Calculated properties

Rb2MgCl2I2 in I4/mmm by HSE06 hybrid DFT → calculated E_gap 4.62 eV
Tl2MnSnTe4 in I-42m, (100) surface, 8.4 Å film by PBEsol+DMFT (remark: not the ground state) → calculated E_gap 1.18 eV
Mg4In5Ga in P-1 by DFT-LDA → calculated E_gap 0.00 eV
(10-10)-oriented Sc3NiAl3Si2 surface in P-62m, slab thickness = 5.7 Å by PBEsol+DMFT → calculated E_gap 0.00 eV
(100)-oriented BaPdInSn2 surface in I4mm, slab thickness = 4.8 Å by HSE06 hybrid DFT → calculated E_gap 0.00 eV
TiP2O6F2 in P-3m1, two-dimensional (2D) nanosheet, 1 monolayer by HSE06+D3 → calculated E_gap 4.16 eV
(100)-oriented HfSnSe2Te2 surface in C2/m, slab thickness = 12.5 Å by HSE06 hybrid DFT → calculated E_gap 0.00 eV
(110)-oriented NaCuC2 surface in P4/mmm, slab thickness = 15.8 Å by HISS → calculated E_gap 2.75 eV
Ba2GeNAs in P21/m, (010) surface, 8.4 Å film by HSE12 → calculated E_gap 1.02 eV
MgLa2Y in P4mm by HISS → calculated E_gap 0.00 eV
(100)-oriented Cs2PdTe2 surface in Immm, slab thickness = 8.1 Å by HISS → calculated E_gap 0.74 eV
CoNiCu6 in P3m1, (11-20) surface, 6.2 Å film by HSE06 hybrid DFT → calculated E_gap 0.00 eV
zinc aluminate spinel by sX-LDA → calculated E_gap 5.92 eV
Ga3AlN2As2 in P1 by DFT (PBEsol) (remark: doubtful: it relaxed to a cell whose proportions differ from the given one's by over 8%) → calculated E_gap 0.00 eV
Hg3P2Cl2 in P-1 by r2SCAN+D3(BJ) → calculated E_gap 1.12 eV
NaMgCuF6 in P312, (11-20) surface, 7.7 Å film by HISS (remark: doubtful: the run may have ended in a false, metastable or unconverged electronic or spin state) → calculated E_gap 3.59 eV
LiCdBO3 in P-1 by HSEsol → calculated E_gap 4.12 eV
(010)-oriented SrZn2Sn2 surface in P21/m, slab thickness = 4.5 Å by r2SCAN+SOC → calculated E_gap 0.00 eV
(10-10)-oriented Y3PtIn3Sn2 surface in P-62m, slab thickness = 13.0 Å by HSE06 hybrid DFT → calculated E_gap 0.00 eV
Y5Te in P4/mmm by HISS → calculated E_gap 0.00 eV
CsKNa10As4 in C2/m by HSE06 hybrid DFT → calculated E_gap 0.34 eV
(100)-oriented Sc2O surface in I41/amd, slab thickness = 10.9 Å by HSE06 hybrid DFT → calculated E_gap 0.00 eV
ScZrIn in I4mm by HSE06 hybrid DFT → calculated E_gap 0.00 eV
B5As3Sb2 in C2 by DFT-LDA → calculated E_gap 1.08 eV
(11-20)-oriented MgCd2HgTe4 surface in P3m1, slab thickness = 11.5 Å by N12-SX → calculated E_gap 1.96 eV
BeZn2STe2 in P63mc, (10-10) surface, 10.4 Å film by SOGGA → calculated E_gap 1.36 eV
(110)-oriented Ti2CoZn surface in P4/mmm, slab thickness = 4.2 Å by HSE06 hybrid DFT → calculated E_gap 0.00 eV
HfTe in P4/nmm, two-dimensional (2D) nanosheet, 1 monolayer by HSE06+D3(BJ) → calculated E_gap 0.00 eV
(100)-oriented Ni4Au2Sn7 surface in C2/m, slab thickness = 6.6 Å by HSE06 hybrid DFT → calculated E_gap 0.00 eV
L1₂-ordered Pt3Ag by HSE06 hybrid DFT → calculated E_gap 0.00 eV
NbW4Mo in P3m1, (11-20) surface, 6.7 Å film by DFT (PBEsol) → calculated E_gap 0.00 eV
(100)-oriented InAl4P2As3 surface in Imm2, slab thickness = 4.0 Å by HSE06 hybrid DFT → calculated E_gap 2.34 eV